{"formula": "Y9ZnGa2", "sg": "Cmmm", "xc": "PBEsol+U", "DOS near E_F (about ±0.4 eV) [states/eV per atom]": 1.186}
{"formula": "WCr2PtP", "sg": "P4/mmm", "xc": "LDA", "DOS near E_F (about ±0.4 eV) [states/eV per atom]": 1.316, "max. atomic spin moment m_s [μB]": 1.828}